Crystal & Space group & Method & Heat of formation [eV/atom] \\
\hline
Mo$_{3}$S$_{2}$Cl$_{6}$ & Cm, No. 8 & PBEsol & -0.98 \\
Zr2CrH6 & I4/mmm & r2SCAN & -0.42 \\